crystal	symmetry	system	method	result
Zr3WGe3Si5	P2	+6.75% shear strain between [010] and [100]	CHGNet 0.3.0 (machine-learned potential)	strain energy -6.332 meV/atom; shearing stress 0.674 GPa
CdZn2O3	Cm	+1.5% uniaxial strain along [100]	PBE+D3	strain energy 0.888 meV/atom; uniaxial stress (+ tensile, − compressive) 1.391 GPa
barium zirconium titanium oxide (Ba2ZrTiO6)	P4/mmm	under uniaxial strain of -0.5% in the [001] direction	DFT (PBEsol)	strain energy 0.333 meV/atom; uniaxial stress (+ tensile, − compressive) -1.441 GPa
HgTe	P3221	+2.25% biaxial strain in the (0001) plane	DFT (PBE)	strain energy 1.358 meV/atom; mean in-plane stress σ_∥ (positive = tensile) 0.381 GPa
LaMnSi2	Cmcm	+2.4% biaxial strain in the (100) plane	SevenNet-l3i5 (machine-learned potential)	strain energy 9.661 meV/atom; mean in-plane stress σ_∥ (positive = tensile) 3.305 GPa
barium strontium ruthenium oxide (BaSrRu2O6)	Amm2	(010) biaxial strain, ε = +0.5%	SevenNet-l3i5 (machine-learned potential)	strain energy 0.568 meV/atom; mean in-plane stress σ_∥ (positive = tensile) 1.376 GPa
cubic perovskite caesium calcium fluoride	-	(001) biaxial strain, ε = +2%	DFT (PBEsol)	strain energy 4.857 meV/atom; mean in-plane stress σ_∥ (positive = tensile) 2.164 GPa
titanium orthosilicate (TiSiO4)	Cmmm	(001) biaxial strain, ε = +3%	DFT (PBEsol)	strain energy 20.39 meV/atom; mean in-plane stress σ_∥ (positive = tensile) 11.35 GPa
cadmium aluminum indium oxide (Cd2AlIn3O8)	R-3m	biaxially strained by +3.6% in the (0001) plane, cell otherwise fixed	PET-MAD-S 1.6 (machine-learned potential)	strain energy 35.12 meV/atom; mean in-plane stress σ_∥ (positive = tensile) 11.17 GPa
ordered Mo0.5W0.5O3	Amm2	(001) biaxial strain, ε = +0.8%	DFT (PBE)	strain energy 1.551 meV/atom; mean in-plane stress σ_∥ (positive = tensile) 2.158 GPa
wurtzite copper monochloride	-	-3% uniaxial deformation along [11-20], cell otherwise fixed	GFN1-xTB (tight binding)	strain energy 4.457 meV/atom; uniaxial stress (+ tensile, − compressive) -2.283 GPa
Cu4BiAs3S4	Pm	+1.6% biaxial strain in the (001) plane, other dimensions held	SevenNet-l3i5 (machine-learned potential)	strain energy 4.142 meV/atom; mean in-plane stress σ_∥ (positive = tensile) 1.929 GPa
scandium indium gallium oxide (ScInGa2O6)	R3	biaxially strained by +1.5% in the (0001) plane, cell otherwise fixed	MACE-MPA-0 (machine-learned potential)	strain energy 6.703 meV/atom; mean in-plane stress σ_∥ (positive = tensile) 6.150 GPa
Zr2N	P42/mnm	-3% biaxial strain in the (001) plane	PET-OMat-S (machine-learned potential)	strain energy 29.83 meV/atom; mean in-plane stress σ_∥ (positive = tensile) -11.28 GPa
InGa3AlP5	R3m	+2.25% biaxial strain in the (0001) plane, other dimensions held	GFN1-xTB (tight binding)	strain energy 11.42 meV/atom; mean in-plane stress σ_∥ (positive = tensile) 3.380 GPa
GeSiO4	Cmmm	+3.38% shear strain between [001] and [100]	DFT (PBEsol)	strain energy 6.490 meV/atom; shearing stress 7.150 GPa
ZnGa2Se4	Ama2	+0.5% biaxial strain in the (001) plane	DFT (PBEsol)	strain energy 0.089 meV/atom; mean in-plane stress σ_∥ (positive = tensile) 0.316 GPa
hafnium titanium molybdenum silicide (HfTiMo2Si8)	Pm	(100) biaxial strain, ε = -0.8%	SevenNet-l3i5 (machine-learned potential)	strain energy 0.856 meV/atom; mean in-plane stress σ_∥ (positive = tensile) -1.159 GPa
SnGeSiSe6	P2	+1.6% biaxial strain in the (100) plane, other dimensions held	DFT (PBEsol)	strain energy 3.561 meV/atom; mean in-plane stress σ_∥ (positive = tensile) 1.012 GPa
Ba-Pb compound BaPb	Cmcm	(001) biaxial strain, ε = -0.8%	MACE-MPA-0 (machine-learned potential)	strain energy 0.852 meV/atom; mean in-plane stress σ_∥ (positive = tensile) -0.406 GPa
tantalum niobium nitride (Ta2NbN3)	Cm	(001) biaxial strain, ε = +1%	SevenNet-0 (machine-learned potential)	strain energy 3.555 meV/atom; mean in-plane stress σ_∥ (positive = tensile) 5.063 GPa
CuInSSe	Pmm2	under uniaxial strain of -0.75% in the [100] direction	DFT (PBEsol)	strain energy 0.309 meV/atom; uniaxial stress (+ tensile, − compressive) -0.484 GPa
ordered W0.5Mo0.5S2	-	ultrathin sheet, +3% in-plane uniaxial strain perpendicular to the shortest lattice vector, other dimensions fixed	GFN1-xTB (tight binding)	strain energy 7.869 meV/atom; uniaxial stress (tension positive) 2.675 N/m
ScInN2	R-3m	+1.2% biaxial strain in the (0001) plane	DFT (PBEsol)	strain energy 4.378 meV/atom; mean in-plane stress σ_∥ (positive = tensile) 5.036 GPa
magnesium cadmium zinc selenide (MgCd2ZnSe4)	Amm2	under uniaxial strain of -2.4% in the [100] direction	DFT (PBEsol)	strain energy 2.543 meV/atom; uniaxial stress (+ tensile, − compressive) -1.236 GPa
ordered Ge1.5Si1.5N4	P-6	(0001) biaxial strain, ε = -1.6%	PET-OMat-S (machine-learned potential)	strain energy 8.520 meV/atom; mean in-plane stress σ_∥ (positive = tensile) -7.363 GPa
Cs3KAg2Sb2	Pm	+3% biaxial strain in the (001) plane, other dimensions held	DFT (PBE)	strain energy 5.695 meV/atom; mean in-plane stress σ_∥ (positive = tensile) 0.694 GPa
3R-gallium monoselenide	-	(0001) biaxial strain, ε = +1%	SevenNet-0+D3(BJ) (machine-learned potential)	strain energy 1.544 meV/atom; mean in-plane stress σ_∥ (positive = tensile) 0.980 GPa
lanthanum bismuth aluminum oxide (LaBiAl2O6)	I-42m	under uniaxial strain of -1% in the [001] direction	DFT (PBEsol)	strain energy 0.919 meV/atom; uniaxial stress (+ tensile, − compressive) -2.562 GPa
cobalt monoaluminide (CoAl)	R-3m	(0001) biaxial strain, ε = +1%	PET-OMat-S (machine-learned potential)	strain energy 2.124 meV/atom; mean in-plane stress σ_∥ (positive = tensile) 2.616 GPa
B2AsSb	P-4m2	+1% biaxial strain in the (001) plane	WC	strain energy 2.396 meV/atom; mean in-plane stress σ_∥ (positive = tensile) 2.342 GPa
ZrNbP	Pnma	-1.2% biaxial strain in the (001) plane	PET-MAD-S 1.6 (machine-learned potential)	strain energy 4.902 meV/atom; mean in-plane stress σ_∥ (positive = tensile) -3.900 GPa